Calculated properties

compound & space group & case & functional & remark & net magnetic moment [μB/atom] \\
\hline
CmAs & - & (001) film, about 12 Å thick & TM & - & 3.50 \\
MoRu2 & - & (0001) film, about 13 Å thick, with Fe for the outermost Ru & PBEsol & - & 0.83 \\
Mn2NiAl3 & P4/mmm & (110) surface, 7.8 Å film & WC & - & 0.97 \\
Rb2RuI6(111) slab & Fm-3m & thickness t = 12.7 Å & r2SCAN+rVV10 & - & 0.22 \\
ordered Hf0.8Zr0.2Fe(110) slab & P4/mmm & thickness t = 8.8 Å & r2SCAN & - & 0.39 \\
InNiO3(001) slab & Pnma & thickness t = 10.2 Å & LDA & - & 0.08 \\
Ru5Co4Ni & P4/m & - & BLYP & doubtful & 0.36 \\
CaIr2GaSi & - & (100)-oriented film, ~8 Å thick, indexed on the ordered crystal's axes, outermost Ca replaced by Eu & HSE06 & - & 0.71 \\
Cs2NaFeH6 & P-3m1 & (11-20) surface, 9.2 Å film & PBEsol & - & 0.10 \\
IrCoGe2(110) slab & Fm-3m & thickness t = 6.3 Å & optB86b-vdW+SOC & doubtful & 0.10 \\
MnSnNi6 & Fm-3m & - & rSCAN & - & 0.76 \\
Co4Pt3(101) slab & I4/mmm & thickness t = 7.9 Å & r2SCAN+rVV10 & - & 1.28 \\
FeCoPt6Cu8 & P-1 & - & HISS & - & 0.36 \\
MnHgSe2 & R-3m & - & HSE06 & - & 0.75 \\
La4Al3FeC4N4 & I-42m & - & r2SCAN & - & 0.10 \\
InCrS3 & Cmc21 & - & r2SCAN+rVV10 & - & 0.60 \\